Computed values

monoclinic hafnium(IV) oxide (space group P2₁/c, monoclinic), S–Ca complex (SO–CaHf), most favourable atomic arrangement for each defect charge
functional: r²SCAN
remark: not checked against measurements
relaxation volume ΔV_rel of the -2 charge state, Fermi energy at the valence band edge: 11.8 Å³
defect relaxation volume in charge state -2 at E_F = E_CBM: 10.1 Å³
∂E^f/∂ε_biax, (001) plane, tensile ε > 0, q = -2, E_F = VBM: -471 meV/%
strain derivative of the defect formation energy under uniaxial tension along [100], charge state -2, Fermi level at the VBM: -128 meV/%